Calculated properties

ordered Ba0.5Sr1.5MgAs1.5P0.5 in Cm, #8 by PBEsol → formation enthalpy -1.06 eV per atom
ScTiCuGa in P4mm by MACE-MPA-0 (machine-learned potential) (remark: doubtful: it relaxed to a cell whose proportions differ from the given one's by over 8%) → formation enthalpy -0.32 eV per atom
Ca2LuS3 in P-3m1, #164 by SCAN+rVV10 → formation enthalpy -2.37 eV per atom
Y3Al in Pm-3m, #221 by LDA → formation enthalpy -0.22 eV per atom
ScRhZn2Cd2 in Imm2, #44 by PBEsol → formation enthalpy -0.26 eV per atom
ScTiRe4 in F-43m, #216 by r²SCAN+rVV10 → formation enthalpy -0.25 eV per atom
Zn4S2SeTe in R3m by PBEsol → formation enthalpy -0.63 eV per atom
ZrB in Cmcm, #63 by revTPSS (remark: doubtful: it includes the strain energy of another functional's geometry) → formation enthalpy -0.77 eV per atom
Mg3Se2Te in Imm2, #44 by OFR2 → formation enthalpy -1.17 eV per atom
Y2AsTe in R-3m, #166 by SCAN → formation enthalpy -1.71 eV per atom
SOI2 in P21/m, #11 by PBEsol+D3(BJ) → formation enthalpy -0.66 eV per atom
TiMoRu3Ir3 in P4mm, #99 by revTPSS → formation enthalpy -0.32 eV per atom
Hf2MoAg in P4/mmm, #123 by PBEsol → formation enthalpy -0.12 eV per atom
MgTiPdIn in F-43m, #216 by HSE06 → formation enthalpy -0.39 eV per atom
Ca2GeI6 in R-3m, #166 by r²SCAN+D3(BJ) → formation enthalpy -1.59 eV per atom
ordered HfTa0.5Nb0.5C2 in I4/mmm, #139 by r²SCAN → formation enthalpy -0.94 eV per atom
CsCa4As3 in P4/mmm, #123 by PET-OMAD-S (machine-learned potential) → formation enthalpy -0.92 eV per atom
TaAlCu4 in F-43m, #216 by r²SCAN+rVV10 → formation enthalpy 0.05 eV per atom
Ca3SiO in Imma, #74 by r²SCAN → formation enthalpy -1.64 eV per atom
Cs2SrH4 in I4/mmm, #139 by HSE06 → formation enthalpy -0.35 eV per atom
Sr2AgP in R-3m, #166 by rMS-RPBEl → formation enthalpy -0.67 eV per atom
La2InSi2 in Immm, #71 by PBEsol → formation enthalpy -0.67 eV per atom
Sr2Au3Si in Pmm2, #25 by r²SCAN → formation enthalpy -0.73 eV per atom
CaNb2Pt2 in I4/mmm, #139 by r²SCAN+SOC → formation enthalpy -0.46 eV per atom